Computed values

Task: estimate the HSE result for Tl$_{2}$In$_{3}$Br$_{3}$I$_{2}$ in C2/m, No. 12 (remark: doubtful: it includes the strain energy of another functional's geometry).
Answer: ΔH$_{mix}$ relative to Tl$_{5}$Br$_{3}$I$_{2}$ (C2/m) and In$_{5}$Br$_{3}$I$_{2}$ (C2/m) 0.394 meV/atom